Calculations on trigonal TiPt<sub>4</sub>S<sub>4</sub>Se<sub>6</sub> [P3m1] with r2SCAN+D3(BJ) yield a theoretical E<sub>gap</sub> of 0.00 eV.

With HSE06+D3(BJ), we obtain for orthorhombic TaS<sub>2</sub> [Fmm2] a theoretical E<sub>gap</sub> of 0.00 eV.

With HSE06, we obtain for monoclinic Cu<sub>2</sub>HgGa<sub>2</sub>S<sub>5</sub> [Cm] (lattice fixed to that of Cu<sub>2</sub>HgIn<sub>2</sub>S<sub>5</sub>) a theoretical E<sub>gap</sub> of 0.89 eV.

With HSE06, we obtain for rhombohedral TiRu<sub>4</sub>NiAl<sub>2</sub> [R-3m] a theoretical E<sub>gap</sub> of 0.00 eV.